Computed values

We ran transition-state theory with Eckart tunneling on PW6B95-D3(BJ)//ωB97X-D3(BJ) on the ligand redistribution MoO2I2(g) + SiCl4(g) → MoO2ClI(g) + SiCl3I(g) (remark: not checked against measurements) and found that its log₁₀ of the rate coefficient in cm³ molecule⁻¹ s⁻¹ at 100 °C in the high-pressure limit is -32.3, its log₁₀ of the rate coefficient in cm³ molecule⁻¹ s⁻¹ at 200 °C in the high-pressure limit is -28.7, its log₁₀ of the rate coefficient in cm³ molecule⁻¹ s⁻¹ at 300 °C in the high-pressure limit is -26.3 and its log₁₀ of the rate coefficient in cm³ molecule⁻¹ s⁻¹ at 400 °C in the high-pressure limit is -24.6.

We ran DD-r²SCAN on the aluminum vacancy in theta-aluminum oxide (aluminum site having 4 oxygen neighbours, mean distance 1.77 Å, excess of spin-up over spin-down worth 2 μB at charge -1 and 1 μB at charge -2, charge -1 relaxed to a metastable form) and found that its transition level ε(-1/-2) measured from the VBM is 2.78 eV and its transition level ε(-1/-2) measured down from the CBM is 5.87 eV.

We ran r2SCAN meta-GGA on fluorine on the nitrogen site adjacent to magnesium on the gallium site in wurtzite gallium(III) nitride (space group P63mc) (most favourable atomic arrangement for each defect charge) (remark: not checked against measurements) and found that its Ω_rel for q = +1 with EF at the valence-band maximum is 7.3 Å3, its relaxation volume (charge state +1, electron reservoir at the CBM) is 13.0 Å3, its ∂E^f/∂ε_biax, (001) plane, tensile ε > 0, q = +1, EF = VBM is -175 meV/%, its lowest slope of formation energy vs. tensile strain among defect orientations, uniaxial stress along [100], charge +1, Fermi level at the valence band maximum is -68 meV/% and its upper limit over orientations of the formation energy vs. tensile strain slope, uniaxial stress along [100], charge +1, Fermi energy at the valence band edge is -54 meV/%.

When the reaction O-H* + HfCp(NMe2)3 → O-Hf(C5H5)(NMe2)2* + HNMe2 (first ligand exchange) on a-HfO2 surface with an areal OH density of 6.7 × 10¹⁴ cm⁻² (simulation cell of area 1.19 nm²) is calculated with r²SCAN+rVV10 (remark: not checked against measurements; one patch of a glass that a learned potential made), the overall reaction energy ΔE (isolated reactants → isolated products) is -1.92 eV, the E(adsorbed products before desorption) − E(separated reactants) is -2.61 eV and the energy of desorption of the volatile reaction product is 0.69 eV.

When iridium on the titanium site in rutile (titania) (charge +3, spin 1, about D2h symmetry, nucleus: O with 1 Ir at 1.88 Å and 2 Ti at 2.09 Å, 1.88 Å from the atom with the most spin, mean of 4 alike) is calculated with HSE06 hybrid DFT (remark: the ground state is unsure), the smallest-magnitude principal value of the ¹⁷O hyperfine tensor is 12.7 MHz, the intermediate-magnitude principal value of the ¹⁷O hyperfine tensor is -13.2 MHz, the ¹⁷O principal hyperfine coupling constant (largest in magnitude) is -33.3 MHz and the A_iso^core(¹⁷O) is 19.4 MHz.

We ran RPBE//rev-vdW-DF2 on adsorbed CH on Al/Cu-terminated η2-CuAl(001), axes b < c < a (A = 1.23 nm²) (remark: not checked against measurements) and found that its average formation energy per adsorbate at a coverage of 0.8 nm⁻², relative to gas-phase CH4 and H2 is 1.68 eV and its average formation energy per adsorbate at a coverage of 4.1 nm⁻², relative to gas-phase CH4 and H2 is 1.72 eV.

When Sc on Zr's site in monoclinic ZrO2 (space group P21/c) (net spin 2 μB at charge +1 and 1 μB at charge 0, in a metastable form at charge 0) is calculated with HISS (remark: the same atoms are lower as another defect; such values missed their lab check), the accepting-mode phonon energy ħΩ for charge state +1, along the +1/0 configuration coordinate is 35 meV, the energy released on relaxing charge state 0 from the equilibrium geometry of charge state +1 to its own is 1.42 eV, the Huang–Rhys factor in charge state 0, starting from the geometry of charge state +1 is 33, the accepting-mode phonon energy ħΩ for charge state 0, along the +1/0 configuration coordinate is 38 meV and the free-to-bound emission linewidth at 0 K (electron capture in charge state +1) is 0.56 eV.

We ran ωB97M-V/SMD//B3LYP-D4 on the aqueous-phase reaction between Si(OH)2(NH2)2 and H2O2 forming NH3 and Si(OH)2(NH2)(OOH) (1 mol dm⁻³ in pure water, undissociated forms, no explicit solvent) (remark: checked against only a few measurements) and found that its G(products) − G(reactants) at 25 °C is -27.3 kJ mol⁻¹ and its electronic energy change of the reaction is -28.4 kJ mol⁻¹.

When an Al atom (bonded to 1 F at 1.70 Å and 4 O at 1.82 to 2.03 Å; bonded to the added F; 2.3 Å into the amorphous Al2O3 from the interface) at an As dangling bond (backed by one As, one Ga and one In) with added F (charge -2; at the interface) in a stack of Al2O3 on As-terminated In0.5Ga0.5As(001) is calculated with PBEsol ΔSCF on HSE06 geometries (remark: atoms' shifts narrowly missed their lab check; one small model of the interface; the alloy is an ordered stand-in; the passivant doesn't stay bonded at the defect; the defect has rebonded away from its first site; the frozen core made Al's shifts 12% off in test molecules), the Al 2p BE shift (reference: mean peak position inside the amorphous Al2O3, defect absent) is -1.01 eV, the Al 2p binding energy shift due to initial-state effects, relative to the line averaged over the interior of the amorphous Al2O3 before the defect is introduced is -0.94 eV and the core-hole relaxation contribution to the Al 2p chemical shift vs. the defect-free a-Al2O3 interior average is -0.07 eV.

We ran LAK on r²SCAN geometries on a Ga atom (bonded to 4 O; 2.46 Å from the defect) at interstitial H (charge -1; as a hydroxyl; nearest metals Ga at 2.5 Å, Zn at 2.6 Å, Zn at 2.7 Å, Zn at 2.8 Å and Ga at 2.8 Å) in amorphous Ga-Zn-O with Ga:Zn = 1:2 (remark: such values missed their lab check; a learned potential made the glass; metals trap two of the electrons, and in HSE06 such forms are almost never as stable as charge +1) and found that its ⁷¹Ga NMR quadrupolar coupling parameter C_Q is 19.5 MHz.

We ran r2SCAN meta-GGA on Cl_i in a-In-Ga-Zn-O (In:Ga:Zn = 2:1:2) (average over sites, Fermi energy at the conduction band bottom, with respect to ½Cl2) (remark: a learned potential made the glass; not checked against measurements) and found that its E_form, charge state -1 is -0.83 eV.

We ran DFT (PBEsol) on the band of the O-H stretch of hydrogen-bonded OH bonded to Si (the lower in wavenumber of 2 such; one mode per cell) at the reacting site after the step (O)2Hf(NEtMe)2* + H2O → (O)2Hf(NEtMe)(OH)* + HNEtMe (earlier: Hf(NEtMe)4 binds at O-H and loses NEtMe as HNEtMe, then the grafted group loses NEtMe as HNEtMe to another O-H) on amorphous SiO2 surface model (OH coverage = 4.1 nm⁻²) (simulation cell of 1.5 nm²) (remark: such values missed their lab check in r2SCAN+rVV10; one small patch, and a learned potential made the glass; the product may have lower forms) and found that its vibrational frequency in the harmonic approximation is 3084 cm-1.

We ran rev-vdW-DF2 on the band of the skeletal bend at N bonded to two C and Hf (mixed with the symmetric N-C stretch of CH2 bonded to C and N; rock of CH3 bonded to C; the highest in wavenumber of 3 such; one mode per cell) at the reacting site after the step Si-H* + Hf(NEt2)4 → Si-Hf(NEt2)3* + HNEt2 on (2×1)-reconstructed Si(100) surface with each dimer atom capped by a single H (simulation cell of 1.2 nm²) (remark: not checked against measurements; the product may have lower forms) and found that its infrared intensity per cell for polarization perpendicular to the surface is 0.1 km/mol.

We ran DFT-LDA on Mg+Ta co-substituted Hf0.5Zr0.5O2 with the tetragonal P42/nmc structure (cation-site fractions: 6.25% Mg, 12.5% Ta) (no applied stress, one SQS realization with cell contents Hf13Zr13Ta4Mg2O64) (remark: the same calculation in r2SCAN+rVV10 missed its lab check; the tetragonal cell is distorted, and is tetragonal only on average) and found that its direction-averaged clamped-strain static permittivity is 40.1, its lowest principal static dielectric constant at constant strain is 20.4, its intermediate principal clamped static permittivity ε^S is 45.6 and its highest principal component of the static clamped-strain permittivity is 54.3.

When Sn on Ga's site with added H near the interface of amorphous HfO2 on amorphous InGaZnO4 (1.2 Å into the amorphous InGaZnO4 from interface 1) is calculated with HISS (remark: one site in one model; one charge is only metastable; includes a wider rearrangement of the stack; an unsure charge correction; the same calculation in HSE06 missed its lab check), the +2/+1 CTL referenced to the VBM of amorphous InGaZnO4 is 5.20 eV.

We ran optB86b-vdW on a 6-layer stack of InSe in AbbA BccB CaaC AbbA BccB CaaC stacking (registry given bottom first, anions in caps) (remark: not checked against measurements; sensitive to the choice of valence shells) and found that its interlayer E_bind (per interface) is 18.84 meV/Å^2.